DFT results

crystal  system  theory  result
m-phase HfO2 (P21/c), uncompensated V_O site fraction 1.56%  clamping: polar-phase (111) plane at +2% biaxial strain, orientation: lowest in energy for this phase, cell: Hf32O63  r²SCAN+rVV10  density ρ 10.548 g/cm³; effective polar-mode frequency 342 1/cm
solid Co(nbd)(C5H5)  molecular crystal, C2/c, Z = 8 (primitive cell), ordered model of the disordered structure  rev-vdW-DF2  mass density 1.601 g/cm³; unit cell dimension along the unique axis 5.843 angstrom